{"formula": "AgF2Na", "sg": "P63/mmc", "xc": "DD-RSH-CAM", "calculated band-gap energy [eV]": 6.66}
{"formula": "MgRhZn", "sg": "Amm2", "xc": "DFT-HSE06", "calculated band-gap energy [eV]": 0.00}
{"formula": "COY", "sg": "C2/m", "case": "in the LaCO lattice", "xc": "DD-RSH-CAM", "calculated band-gap energy [eV]": 5.59}
{"formula": "Ca3Ga2O6", "sg": "I4/mmm", "case": "at p = 9 GPa", "xc": "DFT-HSE06", "calculated band-gap energy [eV]": 3.64}
{"formula": "SSe2", "sg": "C2", "case": "under biaxial strain of -1.2% in the (010) plane", "xc": "revPBE0", "calculated band-gap energy [eV]": 2.88}
{"formula": "MnPb2Sc3", "sg": "P-3m1", "xc": "DFT-HSE06", "calculated band-gap energy [eV]": 0.00}
{"formula": "PdV5", "sg": "Cmmm", "case": "at p = 1.5 GPa", "xc": "WC", "calculated band-gap energy [eV]": 0.00}
{"formula": "Cs2GeCl5Br", "sg": "I4mm", "case": "+1.6% uniaxial strain along [110], other dimensions held", "xc": "DFT-HSE06", "calculated band-gap energy [eV]": 3.24}
{"formula": "calcium ferrite-type In2O4Sr", "case": "under biaxial strain of -3% in the (010) plane", "expt.": "unstrained In2O4Sr (tunnel structure, Pnma): band gap = 3.6 eV", "xc": "DFT-r2SCAN", "calculated band-gap energy [eV]": 2.70}
{"formula": "CuPbS7Y3", "sg": "P63", "xc": "r²SCANh", "calculated band-gap energy [eV]": 1.49}
{"formula": "Rb3Ag3Sb2", "sg": "R-3m", "case": "on the lattice of Cs3Ag3Sb2", "xc": "DFT-HSE06", "calculated band-gap energy [eV]": 1.82}
{"formula": "AuGaTe2", "sg": "P1", "xc": "r²SCAN-L", "remark": "doubtful: it relaxed to a cell whose proportions differ from the given one's by over 8%", "calculated band-gap energy [eV]": 0.69}